First-principles data

formula & symmetry & case & functional & remark & result \\
\hline
Ir$_8$Ru & I4/mmm & uniaxial [100] strain of -3% & DFT-PBEsol & - & cell volume per atom 13.8 Å^3/atom \\
OsLaSbO$_6$ & P312 & - & optPBE-vdW & doubtful & hole effective mass (harmonic mean over directions) 2.170 m_e \\
Ta4InC2As & P-6m2 & - & AM05 & doubtful: it includes the strain energy of another functional's geometry & enthalpy of formation -0.55 eV atom⁻¹ \\
ZrLu$_2$CaO$_6$ & R3 & - & GAM & - & hole effective mass (harmonic mean over directions) 2.436 m_e \\
NiPt$_5$ & Cmmm & - & DFT-r2SCAN & - & cell volume per atom 14.7 Å^3/atom \\
NiCo$_5$Pd$_4$ & P-6m2 & - & MACE-MPA-0 (machine-learned potential) & - & lowest optical phonon frequency at Γ (imaginary shown as negative) 33.43 cm⁻¹ \\
TiHf$_2$GeO$_8$ & Cmmm & - & SG4 & - & cell volume per atom 11.1 Å^3/atom \\
Pd$_2$HfO$_6$ & P-31m & - & MACE-MPA-0+D3(BJ) (machine-learned potential) & - & lowest optical phonon frequency at Γ (imaginary shown as negative) 147.3 cm⁻¹ \\
ordered MgTiIrIn$_{0.5}$Al$_{0.5}$ & P-4m2 & (001) in-plane biaxial strain of +0.5% & LAK & - & theoretical lowest direct bandgap 1.226 eV \\
ZrNb2Ti3Ge2Si & Amm2 & - & rMS-RPBEl & - & DOS near E$_F$ (about ±0.2 eV) 0.334 states/eV per atom \\
PtNi$_5$Fe$_4$ & Amm2 & - & DFT-HSE06 & - & DOS near E$_F$ (about ±0.2 eV) 0.261 states/eV per atom; electron spin polarization in an energy window around E$_F$ -13.99 %; largest local spin magnetic moment μ$_{spin}$ 3.357 μB \\
Sn$_3$In$_3$Ag$_4$ & P3m1 & - & DFT-r2SCAN & - & crystal density 7.866 g/cm³; average nearest-neighbour interatomic distance 2.826 Å; lattice parameter a 4.513 Å; average distance from the Ag site to its 8 nearest neighbors 2.878 Å \\
CdSn$_2$Br$_6$ & P-31m & - & DFT (LDA) & - & B$_0$ 28 GPa \\
LaTeSe2O & P4/nmm & under biaxial strain of +2.25% in the (001) plane, other dimensions fixed & MACE-MPA-0 (machine-learned potential) & - & strain energy 12.90 meV/atom; mean in-plane stress σ$_∥$ (positive = tensile) 3.587 GPa \\
Ga$_7$P$_2$Bi$_2$Sb$_3$ & R3m & at 8 GPa & DFT-r2SCAN & - & cell volume per atom 24.3 Å^3/atom \\
TiPt2Se3Te3 & P3m1 & - & optB88-vdW & - & DOS near E$_F$ (about ±0.2 eV) 0.332 states/eV per atom \\
KCN$_5$O$_2$ & Cc & - & DD-RSH-CAM & - & theoretical lowest direct bandgap 6.623 eV \\
Ba3Ni2O5 & Immm & - & DFT-r2SCAN & - & crystal density 6.394 g/cm³; average nearest-neighbour interatomic distance 2.148 Å; lattice parameter a 3.879 Å; cell length b 3.955 Å; c 20.63 Å; average distance from the Ni site to its 4 nearest neighbors 1.937 Å \\
CoFe$_4$Hf & F-43m & - & optB88-vdW & - & DOS near E$_F$ (about ±0.2 eV) 1.269 states/eV per atom; electron spin polarization in an energy window around E$_F$ -53.02 %; largest local spin magnetic moment μ$_{spin}$ 2.033 μB \\
KHBr$_2$ & R-3m & - & BEEF-vdW & - & single-crystal elastic constant C44 0.08 GPa \\
AgAuSc & P4/mmm & - & LAK & - & theoretical band gap E$_g$ 0.00 eV \\
AlZn$_2$AgLa$_4$ & C2 & - & DFT-r2SCAN & doubtful: it includes the strain energy of another functional's geometry & enthalpy of formation -0.32 eV atom⁻¹ \\
ReSnSe$_4$ & P2/m & - & r2SCAN+rVV10 & - & cell volume per atom 23.6 Å^3/atom \\
AlHfGe & Cmcm & - & DFT (LDA) & doubtful: it includes the strain energy of another functional's geometry & enthalpy of formation -0.51 eV atom⁻¹ \\